Computed values

compound, space group, method, volume [Å³ per atom]
Ti2MoGe2, P4/mbm, HSEsol, 15